Computed values

Formula	Symmetry	System	Functional	Formation energy at the VBM for charge state +1 [eV]	Formation energy at the VBM for charge state 0 [eV]	Formation energy at the VBM for charge state -1 [eV]
Ba3P6O6N8	P-3	N on O's site, in equilibrium with the phases into which the crystal would decompose	r2SCAN with HSE06 band edges	2.29	2.62	4.03